We ran r²SCAN on Ti at the Σ11 (332)[1-10] symmetric tilt grain boundary in bcc Mo (Mo substitutional site, 1.9 Å off the boundary plane, 1 solute/0.93 nm²) (remark: this method missed its lab check) and found that its impurity segregation energy with respect to the substitutional position in bulk Mo (negative = attractive) is 0.39 eV.

When Sn at the coincidence boundary between Mo (001) and TiN (001) (substituting on the most compressed Mo site, one solute atom per 0.79 nm², matched at 8:9 surface cells, rotated by 45°, TiN strained by -0.7% and -0.7%) is calculated with r²SCAN (remark: not checked against measurements; an idealized interface, with no sites tried inside the TiN), the impurity segregation energy with respect to the substitutional position in bulk Mo (negative = attractive) is 0.33 eV.